Simulation summary

| formula | space group | case | functional | magnetic moment of V (at the transition state) [μB] | relaxation volume (at the transition state) [Å³] | shortest V-Si distance (at the transition state) [Å] | shortest V-Ti distance (at the transition state) [Å] |
|---|---|---|---|---|---|---|---|
| TiSi₂ | Cmcm, no. 63 | diffusion of interstitial vanadium, cell edges ordered a < c < b | DFT (r2SCAN) | 0 | 23.1 | 2.28 | 2.55 |